Simulation summary

Q: What does r2SCAN+rVV10 give for monoclinic LiInAlBr5 [C2/c]?
A: The field gradient Vzz (Li) is -0.21 ×10²¹ V/m², the field gradient's asymmetry (Li) is 0.08, the quadrupole coupling size (Li) is 0.207 MHz, the highest NQR line (Li) is 0.104 MHz, the field gradient Vzz (In) is -8.58 ×10²¹ V/m² and the field gradient's asymmetry (In) is 0.36.

Task: estimate the r2SCAN+rVV10 result for monoclinic Tl3YbSe3 [P2_1/m].
Answer: magnetic moment 0.00 μB/atom

Q: What does r²SCAN give for cubic NiHf2S4 [Fd-3m]?
A: The formation energy is -1.47 eV/atom.

Task: estimate the r2SCAN shifted to the HSE06 gap result for PbMgCd2F8 [P2/m].
Answer: refractive index at long wavelengths 1.59, electronic permittivity 2.53, refractive index at 589 nm 1.61, birefringence at long wavelengths 0.029, birefringence at 589 nm 0.028 and Abbe number 42